DD-r²SCAN predicts that the Ag_i defect in 4H-carborundum (energetically preferred configuration in each charge state) (remark: not checked against measurements) has a relaxation volume (charge +1, Fermi level at the valence band top) of 18.6 Å³, a relaxation volume (charge +1, Fermi level at the conduction band bottom) of 19.1 Å³, a slope of the formation energy with tensile biaxial strain in the (001) plane (charge +1, Fermi level at the valence band top) of -552 meV/% and a slope of the formation energy with tensile strain under uniaxial stress along [100] (charge +1, Fermi level at the valence band top) of -220 meV/%.
rev-vdW-DF2 predicts that the dissociation of adsorbed HCN into adsorbed CN and H on the Al/Ir-terminated IrAl(110) surface (remark: this method missed its lab check) has an activation barrier from the adsorbed reactant of 0.90 eV and an energy of the transition state relative to the gas-phase reactant of -0.35 eV.
r²SCAN ΔSCF on r²SCAN+rVV10 geometries gives an O atom (in C2H3O2; bonded to C, and to Hf of the surface; one of 2 alike) of reacted acetic acid (split into C2H3O2 (on Hf) and H (on O)) on hydroxylated m-HfO2(-111) slab with 2.3 singly coordinated and 2.3 bridge-bonded OH groups per nm² of surface (0.76 nm⁻² coverage) (remark: not checked against measurements; other products may be lower) a core-level O 1s binding-energy shift (relative to O bonded to C in gaseous AcOH) of -0.96 eV, an initial-state part of the O 1s shift (relative to O bonded to C in gaseous AcOH) of 0.88 eV and a final-state (screening) part of the O 1s shift (relative to O bonded to C in gaseous AcOH) of -1.84 eV.
HSE06 ΔSCF on r²SCAN+rVV10 geometries predicts that an N atom (in C2H9N2Si; bonded to 2 C and Si) of the adsorbed product of the step N-SiH(NMe2)2* + NH3 → N-SiH(NH2)(NMe2)* + HNMe2 (earlier: SiH(NMe2)3 binds at N-H and loses NMe2 as HNMe2) on β-Si3N4(0001) termination carrying 6.0 NH2 + 6.0 NH per nm² (0.67 nm⁻² coverage) (remark: not checked against measurements; the product may have lower forms) has a core-level N 1s binding-energy shift (relative to N bonded to 2 C and Si in gaseous SiH(NMe2)3) of -1.17 eV.
HISS gives a peroxide center from intrinsic hole trapping (q = +2) in amorphous indium-gallium-zinc oxide with a metal atom ratio of 1:2:1 (in a few-Å radius around an O site at the VB edge, original nearest neighbors Ga 1.78 Å, Zn 1.96 Å, In 2.02 Å) (remark: a learned potential made the glass; not checked against measurements, and a related check on crystals missed; one site in one model; includes a lasting rearrangement of the glass) a transition level below conduction band (+2/0) of 2.35 eV and a transition level above valence band (+2/0) of 1.37 eV.
scalar-relativistic r²SCAN predicts that an isolated pair of neutral Cd and Te atoms (lowest electronic state found, spin-unrestricted) has an expectation value of S² (0.8 Å apart) of 2.01, an expectation value of S² (0.9 Å apart) of 0.57, an expectation value of S² (1 Å apart) of 0.00, an expectation value of S² (1.1 Å apart) of 0.00, an expectation value of S² (1.2 Å apart) of 0.00 and an expectation value of S² (1.3 Å apart) of 0.00.
r²SCAN+rVV10 predicts that wurtzite Al0.83Sc0.17N with 33.3% Ga on the cation sublattice (single-domain, fully relaxed Al24Ga16Sc8N48 supercell, one special quasi-random structure) (remark: not checked against measurements) has an elastic constant C11 of 338 GPa, an elastic constant C12 of 143 GPa, an elastic constant C13 of 120 GPa, an elastic constant C33 of 306 GPa and an elastic constant C44 of 98 GPa.
r2SCAN predicts that a Zn atom (bonded to 4 O; 2.83 Å from the defect) at interstitial H (charge -1; as H on metal; nearest metals Ga at 1.6 Å, Zn at 1.8 Å, Zn at 2.8 Å, Ga at 2.9 Å and Ga at 2.9 Å) in amorphous gallium-zinc oxide (1:2 Ga:Zn) (remark: not checked against measurements; a learned potential made the glass; usually not the lowest form at this charge; without the cell's charged background, about 0.2 eV higher per unit of positive charge; with the core hole its sign may differ) has an initial-state Zn 1s binding-energy shift (relative to its element's mean in the defect-free film) of 0.04 eV and an initial-state Zn 1s binding-energy shift (relative to the same atom without the defect) of -0.20 eV.
r2SCAN predicts that interstitial hydrogen in low-density amorphous InGaZnO4 (4.75 g/cm³) (averaged over sites) (remark: a learned potential made the glass; not checked against measurements; leaves out levels buried in the valence band, so may be too shallow; some of its traps are shallow in r2SCAN, and may ionise in a larger cell) has a filled Kohn-Sham defect level relative to the conduction band minimum (charge -1, as a hydroxyl beside two trapped electrons) of -0.39 eV.
optB88-vdW//rev-vdW-DF2 gives the bond scission of adsorbed CH3NH2 that gives CH3NH* and H* on rhodium (111) (remark: the same calculation in rev-vdW-DF2 missed its lab check) an activation barrier from the adsorbed reactant of 1.36 eV and an energy of the transition state relative to the gas-phase reactant of 0.00 eV.
PBEsol gives the band of the twist of SiH2 bonded to I and O (mixed with the rock of SiH2 bonded to I and O; one mode per cell) at the reacting site before the step O-SiH2I* + H2O → O-SiH2(OH)* + HI (earlier: SiH2I2 binds at O-H and loses I as HI) on α-cristobalite SiO2(101) with 4.9 single silanols per nm² (1.6 nm² cell) (remark: not checked against measurements; rough, from few k-points) an infrared intensity (per cell, summed over both in-plane directions) of 35 km/mol.
DD-RSH-CAM gives the Li_Mo defect in 2H-molybdenum(IV) sulfide in P63/mmc, hexagonal a distance from the Li atom to its nearest neighbour, S (charge 0) of 2.46 Å, a displacement of the Li atom from the lattice site (charge 0) of 0.02 Å, a distance from the Li atom to its nearest neighbour, S (charge -1) of 2.45 Å, a displacement of the Li atom from the lattice site (charge -1) of 0.02 Å, a distance from the Li atom to its nearest neighbour, S (charge -2) of 2.44 Å and a displacement of the Li atom from the lattice site (charge -2) of 0.04 Å.
PBEsol gives Ca and Zr co-doped wurtzite AlN (8.33% and 8.33% of cation sites, respectively) ((0001)-oriented film at +3% biaxial strain, single Al40Ca4Zr4N48 special quasirandom structure) (remark: not checked against measurements) a lattice constant a of 3.310 Å and a lattice constant c of 4.901 Å.
ωB97M-V/SMD//B3LYP-D4 predicts that the silicon nitride cluster model Si(NH2)2(OH)-NHSiH3 in the second intermediate state of its Si–N bond-breaking reaction with H3PO4 in water (3 further explicit waters, etchant at 1 mol/L, associative path; at this point: adduct) has a Si-N Wiberg bond order (bond to the leaving group) of 0.44, an intrinsic atomic orbital charge on the central Si of 1.78 e and an intrinsic atomic orbital charge on the leaving N of -0.94 e.
r2SCAN gives C at the Σ9 (114)[1-10] symmetric tilt grain boundary in bcc Mo (one solute atom per 0.84 nm²) (remark: not checked against measurements) a free-surface segregation energy from an interstitial site in bulk Mo (negative if bound) (solute at its most stable site on either fracture surface) of -2.40 eV.
HSE06 on r²SCAN+rVV10 geometries gives polar orthorhombic (Pca21) Hf0.5Zr0.5O2 with Sr on 6.25% of the cation sites and compensating vacancies on 3.12% of the O sites ((111)-oriented film at +2% biaxial strain, single Hf15Zr15Sr2O62 special quasirandom structure) (remark: not checked against measurements) a calculated band gap (counting any defect levels) of 5.11 eV.